- Ca₃AsSb (Pmm2, no. 25): PET-OMAD-S (machine-learned potential) heat of formation -0.9 eV/atom
- MgCu (P4mm, no. 99): PBE+D3 heat of formation 0.0 eV/atom
- ordered InSb₀.₅P₀.₅ (P-4m2, no. 115): revPBE heat of formation -0.1 eV/atom
- InCu₇O₄ (C2/m, no. 12): DFT-LDA (remark: doubtful: it includes the strain energy of another functional's geometry) heat of formation -0.5 eV/atom